First-principles data

Calculations on monoclinic Cs3LaF6 (space group C2/m) with r²SCAN yield a mean Bader effective charge Q_B of Cs of 0.92 e, a mean Bader effective charge Q_B of La of 2.31 e and a mean Bader effective charge Q_B of F of -0.84 e.
Calculations on orthorhombic LaAuZn4 (space group Cmcm) with r²SCAN yield a mean Bader effective charge Q_B of La of 1.46 e, a mean Bader effective charge Q_B of Au of -1.11 e and a mean Bader effective charge Q_B of Zn of -0.09 e.
Calculations on rhombohedral ordered Y2Sn0.25Ge0.75Te (space group R-3m) with r²SCAN+rVV10 yield a mean Bader effective charge Q_B of Y of 1.72 e, a mean Bader effective charge Q_B of Sn of -1.93 e, a mean Bader effective charge Q_B of Ge of -2.09 e and a mean Bader effective charge Q_B of Te of -1.40 e.
With r²SCAN, we obtain for orthorhombic Zr3RuO (space group Cmcm) a mean Bader effective charge Q_B of Zr of 1.32 e, a mean Bader effective charge Q_B of Ru of -2.44 e and a mean Bader effective charge Q_B of O of -1.50 e.
With r²SCAN, we obtain for tetragonal GdAmV2O8 (space group I-4m2) a mean Bader effective charge Q_B of Gd of 2.26 e, a mean Bader effective charge Q_B of Am of 2.23 e, a mean Bader effective charge Q_B of V of 2.26 e and a mean Bader effective charge Q_B of O of -1.13 e.
With r²SCAN+rVV10, we obtain for Rb3Y2NpTe6 (space group C2/m) a mean Bader effective charge Q_B of Rb of 0.78 e, a mean Bader effective charge Q_B of Y of 1.89 e, a mean Bader effective charge Q_B of Np of 1.69 e and a mean Bader effective charge Q_B of Te of -1.30 e.
With r²SCAN+rVV10, we obtain for orthorhombic Sr3Al2P4 (space group Pnnm) a mean Bader effective charge Q_B of Sr of 1.43 e, a mean Bader effective charge Q_B of Al of 2.10 e and a mean Bader effective charge Q_B of P of -2.13 e.
Calculations on monoclinic C6H5FeO5S (space group C2/c) with r²SCAN+rVV10 yield a mean Bader effective charge Q_B of Fe of 0.79 e, a mean Bader effective charge Q_B of H of 0.09 e, a mean Bader effective charge Q_B of C of 0.83 e, a mean Bader effective charge Q_B of O of -1.19 e and a mean Bader effective charge Q_B of S of -0.24 e.
With r²SCAN+rVV10, we obtain for tetragonal ordered Mg0.4Cd0.2Zn0.4Te (space group I-4m2) a mean Bader effective charge Q_B of Mg of 1.60 e, a mean Bader effective charge Q_B of Cd of 0.59 e, a mean Bader effective charge Q_B of Zn of 0.62 e and a mean Bader effective charge Q_B of Te of -1.01 e.
With r²SCAN, we obtain for monoclinic Tl3LaO6 (space group P2_1/m) a mean Bader effective charge Q_B of Tl of 1.58 e, a mean Bader effective charge Q_B of La of 2.12 e and a mean Bader effective charge Q_B of O of -1.14 e.
Calculations on monoclinic BaZn2F6 (space group C2/m) with r²SCAN yield a mean Bader effective charge Q_B of Ba of 1.75 e, a mean Bader effective charge Q_B of Zn of 1.51 e and a mean Bader effective charge Q_B of F of -0.80 e.
Calculations on monoclinic Au6Al2Sn (space group C2/m) with r²SCAN yield a mean Bader effective charge Q_B of Au of -0.79 e, a mean Bader effective charge Q_B of Al of 1.95 e and a mean Bader effective charge Q_B of Sn of 0.84 e.